First-principles data

- amorphous La2Si2O7, one N2 molecule, at one cell's bottleneck, centred 1.68 Å from the nearest atom of the undisturbed glass, closest contact N to O 2.44 Å, at the transition state: r²SCAN+rVV10 (remark: a learned potential made the glass; bonds of the glass change; what the saddle joins is unconfirmed; the barrier is only a lower bound for its path; one of the path's saddles is unconfirmed, so the barrier may be too low) total Bader charge of the molecule -0.11 e, bond length of the molecule 1.119 Å, maximum displacement magnitude among the glass matrix atoms 1.66 Å, host strain energy 1.59 eV